{"compound": "an N dangling bond (backed by two Si and one Ga) with S in place of the N near the interface of Si3N4 on the polar faces of GaN", "system": "1.4 Å into the amorphous Si3N4 from interface 1, the Ga face, (0001), of GaN against Si3N4", "method": "HSE", "remark": "one site in one model", "spin-only total magnetic moment of the supercell, charge state 0 [μ_B]": 0.00, "nearest-neighbor distance of the S atom, to Si, charge state 0 [Å]": 2.206, "intrinsic atomic orbital (IAO) partial charge of S in charge state 0 [e]": -0.24}
{"compound": "near-interface V_Ge at SiO2/relaxed Si0.25Ge0.75(001)", "system": "4.7 Å into the Si0.25Ge0.75 from interface 2, at a site bonded to 3 Ge + 1 Si", "method": "HSE", "remark": "one site in one model", "spin-only total magnetic moment of the supercell, charge state -1 [μ_B]": 1, "shortest Ge-Ge distance across the vacancy in charge state -1 [Å]": 3.21, "largest local magnetic moment by Hirshfeld analysis, on Ge, charge state -1 [μ_B]": 0.41}
{"compound": "V_As carrying 2 extra H atoms near the Al2O3 interface with cation-terminated In0.5Ga0.5As(001)", "system": "2.0 Å into the In0.5Ga0.5As from interface 1, the upper cation-terminated (001) face of In0.5Ga0.5As against Al2O3", "method": "HSE", "remark": "one site in one model; the passivant doesn't stay bonded at the defect; its depth differs with its charge", "spin-only total magnetic moment of the supercell, charge state +3 [μ_B]": 0.00}
{"compound": "nitrogen substituting for oxygen together with added hydrogen near the amorphous Al2O3/amorphous In3GaZn2O8 interface", "system": "6.9 Å into the amorphous In3GaZn2O8 from interface 1", "method": "HSE", "remark": "one site in one model", "spin-only total magnetic moment of the supercell, charge state +4 [μ_B]": 0.00}
{"compound": "single N adatom on a freestanding 1T-ZrSe2 monolayer", "method": "HSE", "remark": "the same atoms are lower as another defect; such sites, shapes and spins missed their lab check", "total magnetic moment (spin only) in charge state +1 [μ_B]": 0.0, "d_min(N–Se) in charge state +1 [Å]": 1.90, "height of the N atom above the outermost atomic plane (q = +1) [Å]": 0.34, "Bader (QTAIM) charge of the N atom, q = +1 [e]": -1.12, "total magnetic moment (spin only) in charge state 0 [μ_B]": 1, "d_min(N–Se) in charge state 0 [Å]": 1.81}
{"compound": "Zn-on-Al substitutional defect near the amorphous Al2O3/amorphous InGaZnO4 heterointerface", "system": "0.4 Å into the amorphous Al2O3 from interface 2, at a site bonded to 4 O", "method": "HSE", "remark": "one site in one model", "spin-only total magnetic moment of the supercell, charge state +1 [μ_B]": 0.00, "nearest-neighbor distance of the Zn atom, to O, charge state +1 [Å]": 1.829, "intrinsic atomic orbital (IAO) partial charge of Zn in charge state +1 [e]": 1.54}
{"compound": "a Si dangling bond (backed by three Si) with added SH near the interface of SiO2 on Si0.75Ge0.25(001) strained to Si", "system": "0.8 Å into the Si0.75Ge0.25 from interface 2", "method": "HSE", "remark": "one site in one model; its depth differs with its charge", "spin-only total magnetic moment of the supercell, charge state 0 [μ_B]": 0.00}
{"compound": "interstitial O near the interface of amorphous HfO2 on monolayer WSe2", "system": "6.8 Å into the amorphous HfO2 from interface 2, bonded to 3 Hf at charge 0, bonded to 3 Hf at charge -2", "method": "HSE06+D3(BJ)", "remark": "one site in one model; its depth differs with its charge", "spin-only total magnetic moment of the supercell, charge state -2 [μ_B]": 0.00, "nearest-neighbor distance of the O atom, to Hf, charge state -2 [Å]": 2.007, "intrinsic atomic orbital (IAO) partial charge of O in charge state -2 [e]": -0.70}
{"compound": "atomic La incorporated interstitially in silicon-rich a-SiN:H ([H] = 13 at.%)", "system": "charge +3, mean over cells' lowest sites", "method": "r²SCAN", "remark": "the glass is a bond-switching model", "total magnetic moment [μ_B]": 0.0}
{"compound": "oxygen vacancy with an added fluorine atom near the interface of orthorhombic HfO2(100) deposited on amorphous SiO2", "system": "0.3 Å into the orthorhombic HfO2 from interface 1", "method": "HSE", "remark": "one site in one model", "spin-only total magnetic moment of the supercell, charge state +1 [μ_B]": 0.00, "nearest-neighbor distance of the F atom, to Hf, charge state +1 [Å]": 2.109, "intrinsic atomic orbital (IAO) partial charge of F in charge state +1 [e]": -0.49}
{"compound": "P-for-Si substitution at a Si dangling bond with three C back-bonds near the Al2O3/4H-SiC(0001) interface", "system": "0.9 Å into the 4H-SiC from interface 1, the Si face, (0001), of 4H-SiC against Al2O3", "method": "HSE", "remark": "one site in one model", "spin-only total magnetic moment of the supercell, charge state +2 [μ_B]": 0.00, "nearest-neighbor distance of the P atom, to C, charge state +2 [Å]": 1.721, "intrinsic atomic orbital (IAO) partial charge of P in charge state +2 [e]": 1.34}
{"compound": "vacant In site close to the coherent, pseudomorphic In0.5Ga0.5As/InP(001) interface", "system": "0.8 Å into the InP from interface 1, at a site bonded to 2 As + 2 P", "method": "HSE", "remark": "one site in one model; a broken-symmetry spin state", "spin-only total magnetic moment of the supercell, charge state -1 [μ_B]": 0.00, "shortest P-P distance across the vacancy in charge state -1 [Å]": 3.66, "largest local magnetic moment by Hirshfeld analysis, on As, charge state -1 [μ_B]": 0.54}
{"compound": "V_O near the interfaces of a ZrO2/SiO2 bilayer on Si(001)", "system": "0.1 Å into the amorphous ZrO2 from interface 3, the second interface of SiO2 with ZrO2, at a site bonded to 1 Si + 2 Zr", "method": "HSE", "remark": "one site in one model", "spin-only total magnetic moment of the supercell, charge state +1 [μ_B]": 1, "shortest Zr-Zr distance across the vacancy in charge state +1 [Å]": 3.20, "largest local magnetic moment by Hirshfeld analysis, on Zr, charge state +1 [μ_B]": 0.39}
{"compound": "an O vacancy with added 2 H near the interface of amorphous ZrO2 on amorphous SiO2", "system": "1.2 Å into the amorphous ZrO2 from interface 1", "method": "HSE", "remark": "one site in one model", "spin-only total magnetic moment of the supercell, charge state +2 [μ_B]": 0.00}
{"compound": "Ru on Mo's site beside an adatom of H in free-standing monolayer 2H-MoS2", "method": "HSE", "remark": "such sites, shapes and spins missed their lab check", "total magnetic moment (spin only) in charge state 0 [μ_B]": 1, "d_min(Ru–S) in charge state 0 [Å]": 2.28, "Bader (QTAIM) charge of the Ru atom, q = 0 [e]": 0.51, "d_min(H–S) in charge state 0 [Å]": 1.36, "height of the H atom above the outermost atomic plane (q = 0) [Å]": 1.10, "Bader (QTAIM) charge of the H atom, q = 0 [e]": -0.01}
{"compound": "N-on-O substitutional defect near the amorphous Al2O3/amorphous InGaZn4O7 heterointerface", "system": "6.4 Å into the amorphous InGaZn4O7 from interface 1, at a site bonded to 1 Ga + 1 In + 2 Zn", "method": "HSE", "remark": "one site in one model", "spin-only total magnetic moment of the supercell, charge state +1 [μ_B]": 0.00, "nearest-neighbor distance of the N atom, to O, charge state +1 [Å]": 1.454, "intrinsic atomic orbital (IAO) partial charge of N in charge state +1 [e]": -0.56}